hexagonal Ag2O in P-3m1
functional: PET-OMAD-S (machine-learned potential)
compression modulus: 123 GPa

beryllium lead tin selenide BePbSnSe3 in P3m1, no. 156
functional: PBEsol
ρ: 6.376 g cm⁻³
⟨d_NN⟩: 2.601 Å
unit-cell edge length a: 3.848 Å
lattice parameter c: 11.61 Å
mean Be-site bond distance (CN = 6): 2.815 Å

K4BrCl3 in Pm-3m, no. 221
functional: PBEsol
longitudinal sound velocity v_l (polycrystalline): 3.669 km s⁻¹
transverse wave speed c_T in a polycrystalline solid: 2.049 km s⁻¹
Debye temperature derived from elastic moduli: 214.4 K

LiBaAs in P-6m2, at 1 GPa
functional: PBEsol
remark: without LO-TO splitting
highest phonon wavenumber at q = 0 (without LO–TO splitting): 377 cm⁻¹

LiBC in P63/mmc, no. 194, -0.5% uniaxial deformation along [1-100]
functional: HSE06@PBE
computed energy band gap: 1.6 eV

palladium cadmium fluoride PdCdF6 in R-3, no. 148
functional: HSE06@PBE
computed minimum direct energy gap: 4.003 eV

AlB2N2P in P3m1, no. 156
functional: LDA
atomic volume: 9 Å^3/atom

Nb2AsP in P-6m2
functional: r²SCAN
ρ_0λ averaged over transport directions: 49.00 10⁻¹⁶ Ω m²
resistivity–mean free path product in the basal plane: 66.12 10⁻¹⁶ Ω m²
ρλ along the c-axis: 32.28 10⁻¹⁶ Ω m²
VRH Poisson's ratio: 0.241
longitudinal sound velocity v_l (polycrystalline): 6.762 km s⁻¹
transverse wave speed c_T in a polycrystalline solid: 3.951 km s⁻¹

TaWMoN3 in P3m1
functional: optB86b-vdW
mean density of states in a window of roughly ±0.2 eV centred on E_F: 0.465 states/eV per atom

cubic RuSe2, under 1.5 GPa
functional: PBEsol
computed minimum direct energy gap: 0.543 eV

Mo2GeSi in Fm-3m, no. 225
functional: SevenNet-0 (machine-learned potential)
atomic volume: 15 Å^3/atom

Hf2CO in R-3m, no. 166
functional: MACE-MPA-0 (machine-learned potential)
atomic volume: 12 Å^3/atom